ordered Cd0.5Hg0.25Zn0.25S [#156] / SevenNet-0 (machine-learned potential) / volume 25 Å³ per atom
MgCaF4 [#36] / PET-MAD-S 1.6+D3(BJ) (machine-learned potential) / volume 12 Å³ per atom